Calculated properties

The (100) surface of KLiS (P4/nmm) (4.3 Å film) was studied in hybrid DFT (HSE06), where its calculated smallest direct gap equals 2.678 eV.
Within DFT (PBEsol), the (001) face of niobium dioxide (NbO₂) (P2₁/c) (t_film = 7.6 Å) is found to have a calculated bandgap of 0.0 eV. In the lab, bulk NbO2 (I41/a) shows a band gap of 0.88 eV.
RuNi₃SiGe (Pm) was studied in DFT (PBEsol), where its N(E) within ~0.4 eV of E_F equals 0.626 states/eV per atom and its ΔE_mix vs. Pmc21 RuNi₃Ge₂ and Pmc21 RuNi₃Si₂ equals 4.756 meV per atom.
Within PBEsol+SOC, CoNiIr₂ (P4/mmm) is found to have a calculated bandgap of 0.0 eV.
Within DFT (PBEsol), MgCdSSe (P3m1) is found to have a calculated largest energy gap near the Fermi level of 1.239 eV and a calculated gap between the highest occupied and lowest unoccupied levels of 1.239 eV.
the (110) IrGe surface (Pnma) (t_film = 7.5 Å) was studied in DFT (PBEsol), where its surface energy per unit area equals 2.0 J/m^2.
Within HSE12s, Fe₅Pt₂PdNi₂ (Pmmm) (remark: doubtful: the cells may be in different spin or electronic states, so their differences needn't come from the stated change) is found to have a magnetic moment of 1.9 μ_B/atom.
the (10-10) Y₂Ni₃Cu surface (P6₃/mmc) (t_film = 13.2 Å) was studied in hybrid DFT (HSE06), where its N(E) within ~0.2 eV of E_F equals 0.474 states/eV per atom.